First-principles data

At the PBEsol+DMFT at 600 K with a fixed double counting level, Ni2V3Si (Fd-3m) (double counting: fixed, kelvin: 600) shows a spectral weight on magnetic ions normalised to the total at the poorer edge of the DMFT energy gap, assigned 0 if there is no gap or a broad band sets it of 0.0 %. According to PBE, CoMgGe (P4/nmm) has a volume of 15.6 Å³ per atom. According to PBE, CrTa2O6 (Immm) has a magnetic moment per atom of 0.00 μB per atom. At the r2SCAN level, Al2Be16Si2C11 (P-3m1) shows a formation energy of -0.26 eV atom⁻¹. According to HSE06, holmium oxychloride (P4/nmm) (remark: 4f levels left out) has a calculated bandgap of 6.49 eV. At the r2SCAN level, PbY2B2 (P-6m2) shows a volume of 18.3 Å³ per atom. According to r²SCAN+rVV10, KAs2Te (Pnma) has a crystal density of 4.01 g/cm³ and an atomization energy per atom of 2.89 eV atom⁻¹. According to PBE, Fe6MgGe6 (P6/mmm) has a magnetic moment per atom of 0.00 μB per atom.